DFT results

With PBEsol, we obtain for the (110) surface of cubic Ca2Sn (Fm-3m) (10.6 Å film) an ionization energy of 3.52 eV.

With HSE06, we obtain for Sr4Ag4Te3SBr4 (I4mm) a density of 5.639 g/cm³, a mean distance to the nearest neighbour of 2.921 Å, a lattice constant a of 6.782 Å, a lattice constant c of 19.42 Å, a mean distance from Te to its 4 nearest neighbours of 2.942 Å and a mean distance from S to its 4 nearest neighbours of 2.678 Å.

With r2SCAN+D3(BJ), we obtain for the (001) surface of tetragonal CsO2 (I4/mmm) (17.9 Å film) a work function of 4.33 eV.

Calculations on a Pb substitutional on Tl in Tl2TeCl2Br4 (C2/m) (1/8 substitution) with HSE06 (remark: doubtful: it includes the strain energy of another functional's geometry) yield a substitution energy of 1.23 eV.

With HSE06, we obtain for TlAsTe2 (R3m) a calculated widest gap near the Fermi level of 0.723 eV and a calculated gap between filled and empty levels of 0.723 eV. Experiment gives TlAsTe2 (amorphous) an optical gap of 0.62 eV (300 K).

With r2SCAN+SOC, we obtain for a Mg substitutional on Zn in Sc-Pt-Zn compound ScPt6Zn (P4/mmm) (1/4 substitution) (remark: doubtful: it includes the strain energy of another functional's geometry) a substitution energy of -0.96 eV.

With HISS, we obtain for CuInBrI3 (P1) a calculated widest gap near the Fermi level of 3.047 eV and a calculated gap between filled and empty levels of 3.047 eV.

Calculations on a neutral O vacancy (site 1 of 4) in Mn3TeO8 (P2) (24 atoms per supercell) with HSE06 yield a density of states within about 0.4 eV of the Fermi level of 0.072 states/eV per atom, a spin polarisation near the Fermi level of 100 %, a net spin moment of the cell of 24 μB and a largest spin moment on one atom of 4.079 μB.

Calculations on a Sc substitutional on Zr in zirconium copper germanide ZrCuGe (Pnma) (1/8 substitution) with HSEsol yield a density of states within about 0.4 eV of the Fermi level of 0.323 states/eV per atom.

Calculations on an In substitutional on vanadium in hafnium vanadium sulfide HfVS4 (P-3m1) (1/6 substitution) with r2SCAN+D3(BJ) yield a lattice constant a of 3.527 Å, a mean distance from the doped site to its 6 nearest neighbours of 2.613 Å and a change in volume per atom of 2.950 %.

With r2SCAN, we obtain for the (11-20) face of calcium ruthenium oxide CaRu2O6 (P-31m) (10.4-Å-thick slab) a mean distance to the nearest neighbour of 1.912 Å, a distance between the film's outermost nuclei of 9.819 Å and a shortest distance between two atoms of 1.681 Å.

Calculations on the (110) surface of Ru2CoCuAl2 (P4/mmm) (8.2 Å film) with HISS yield a work function of 4.71 eV.

Calculations on the (11-20) face of Ag-Al compound Ag5Al3 (R3m) (7.3-Å-thick slab) with HISS yield a calculated band gap of 0.00 eV.

With r2SCAN+D3(BJ)-ATM, we obtain for the Ti-Zn-Al-Ga compound Ti2ZnAl2Ga (P2/m) (remark: doubtful: it includes the strain energy of another functional's geometry) an energy of mixing from Ti2ZnAl3 and Ti2ZnGa3 in the Cmmm structure of -5.812 meV/atom.

Calculations on Te substituting for Sb in Sc2AsSb (P63/mmc) (1 in 8) with HSE06 (remark: doubtful) yield a density of states within about 0.4 eV of the Fermi level of 0.214 states/eV per atom.

With BEEF-vdW, we obtain for a Ba substitutional on La in lanthanum rhodium phosphide LaRhP (I4_1md) (1/10 substitution) (remark: doubtful: it includes the strain energy of another functional's geometry) a substitution energy of 1.49 eV.